First-principles data

| formula | space group | system | method | position of the highest occupied 4f level (r2SCAN+U) [eV] | position of the lowest unoccupied 4f level (r2SCAN+U) [eV] |
|---|---|---|---|---|---|
| SrGdCuSe3 | #62 | U: 5, valence: 3 | r²SCAN+U, with Gd³⁺ and U = 5 eV | -7.9 | 3.9 |